DFT results

[rev-vdW-DF2] SiI2CH3* dissociation into CH3* and SiI2* on Cu(111) (remark: the barrier may be too low, as DFT didn't follow the whole path): transition-state C–Si bond length for the bond being broken = 2.86 angstrom, magnitude of the TS imaginary frequency with the slab atoms held fixed = 52 cm⁻¹, q_ads(TS), net Bader charge = -0.35 e, E_ZPE(TS) − E_ZPE(IS) = -0.05 eV
[rev-vdW-DF2] the reaction SiF2CH3* → CH3* + SiF2* on Si-terminated hexagonal MoSi2(10-11): transition-state C–Si bond length for the bond being broken = 2.08 angstrom, magnitude of the TS imaginary frequency with the slab atoms held fixed = 179 cm⁻¹, q_ads(TS), net Bader charge = -0.36 e, E_ZPE(TS) − E_ZPE(IS) = -0.04 eV
[rev-vdW-DF2] the reaction SiCl3CH3* → CH3* + SiCl3* on Si-terminated CoSi2(111) (remark: a structure isn't fully relaxed): transition-state C–Si bond length for the bond being broken = 2.74 angstrom, magnitude of the TS imaginary frequency with the slab atoms held fixed = 108 cm⁻¹, q_ads(TS), net Bader charge = -0.46 e, E_ZPE(TS) − E_ZPE(IS) = -0.06 eV
[rev-vdW-DF2] SiF2CH3* → CH3* + SiF2* on Si-terminated NiSi2(111): transition-state C–Si bond length for the bond being broken = 2.15 angstrom, magnitude of the TS imaginary frequency with the slab atoms held fixed = 239 cm⁻¹, q_ads(TS), net Bader charge = -0.20 e, E_ZPE(TS) − E_ZPE(IS) = -0.04 eV
[rev-vdW-DF2] reaction SiCH3* + H* → CH4* + Si* on Ru/Si-terminated CsCl-type RuSi(110): transition-state C–Si bond length for the bond being broken = 2.23 angstrom, C···H distance in the TS geometry (bond making) = 1.47 angstrom, magnitude of the TS imaginary frequency with the slab atoms held fixed = 1253 cm⁻¹, q_ads(TS), net Bader charge = 0.20 e, E_ZPE(TS) − E_ZPE(IS) = -0.05 eV
[rev-vdW-DF2] elementary step SiClCH2CHCH2* → CH2CHCH2* + SiCl* on Si-terminated PtSi(011) (b < a < c setting) (remark: the barrier may be far too high, as the path may not begin at the reactant's lowest pose): transition-state C–Si bond length for the bond being broken = 2.69 angstrom, magnitude of the TS imaginary frequency with the slab atoms held fixed = 61 cm⁻¹, q_ads(TS), net Bader charge = -0.12 e, E_ZPE(TS) − E_ZPE(IS) = -0.03 eV